Q: What does r²SCAN give for Ni2GaSi [#123]?
A: The e-ph resistivity at room temperature (I ∥ ab) is 10.36 μΩ cm, the c-axis electron-phonon resistivity at room temperature is 14.43 μΩ cm, the total EPC strength λ is 0.365 and the electronic mean free path ℓ at room temperature is 10.86 nm.

Task: estimate the rVV10 result for Zr3S4Te2 [P3m1] (-3% biaxial strain in the (0001) plane).
Answer: near-Fermi-level density of states (DOS, window half-width ≈ 0.2 eV) 0.309 states/eV per atom, energy relative to the unstrained structure 17.41 meV per atom and half-trace of the in-plane stress tensor (compression negative) -3.407 GPa

Q: What does PBEsol give for ZrIr2In [#123]?
A: The compression modulus is 213 GPa.

Q: What does HSE06 give for Ga6AlAsSb6 [#44] (+1% uniaxial deformation along [100])?
A: The theoretical lowest direct band-gap energy E_dir is 0.911 eV, the energy relative to the unstrained structure is 0.813 meV per atom and the stress along the uniaxial loading direction (positive for tension) is 0.923 GPa.

Q: What does WC give for TiNi2 [#63] (remark: doubtful: the average over energy may be far from the value at the Fermi level itself, and can even change the other way)?
A: The near-Fermi-level density of states (DOS, window half-width ≈ 0.2 eV) is 0.902 states/eV per atom.

Q: What does HSE06 give for ScHf2B6 [P6/mmm]?
A: The near-Fermi-level density of states (DOS, window half-width ≈ 0.2 eV) is 0.123 states/eV per atom.

Task: estimate the HISS+SOC result for Ti2TaNbGe2 [#115].
Answer: theoretical E_g 0.00 eV

Q: What does HSE06 give for MgZn7S4Se4 [P3m1]?
A: The theoretical E_g is 2.61 eV.